First-principles data

According to r²SCAN ΔSCF on r²SCAN+rVV10 geometries, a Co atom (bonded to 4 C and Co) of intact adsorbed Co2(CO)8 on pristine CoSi2(111) terminated by a complete Si–Co–Si triple layer (adsorbate coverage of 0.91 per nm²) (remark: not checked against measurements; at best metastable, as a reacted form is lower; less sure for a transition metal in a compound) has a cobalt 2p3/2 binding energy shift excluding final-state relaxation (measured from Co with 5 C and one Co as bonded neighbours in Co2(CO)8 vapour, aligned to the vacuum level by adding the adsorbate-free work function) of 0.50 eV.